compound  space group  system  method  remark  electrical resistivity at T = 295 K for a square cross-section interconnect line with 5 nm width [μΩ-cm]  electrical resistivity at T = 295 K for a square cross-section interconnect line with 10 nm width [μΩ-cm]  electrical resistivity at T = 295 K for a square cross-section interconnect line with 20 nm width [μΩ-cm]
Lu2Ni2Al  Immm  (001) top surface, current in that plane and perpendicular to [100], single crystal with fully diffuse surfaces  r²SCAN + a Boltzmann size-effect model  not checked against measurements; its bulk resistivity comes from a calculation that missed its lab check  116  79.5  61.0
LuCu2  Imma, No. 74  (100) single crystal, in-plane transport perpendicular to [010], fully diffuse surface scattering (p = 0)  r²SCAN + a Boltzmann size-effect model  not checked against measurements; its bulk resistivity comes from a calculation that missed its lab check  62.8  44.1  34.8
Ta3B4  Immm  (010) top surface, current in that plane and perpendicular to [100], single crystal with fully diffuse surfaces  r²SCAN + a Boltzmann size-effect model  not checked against measurements; its bulk resistivity comes from a calculation that missed its lab check  35.5  23.3  17.1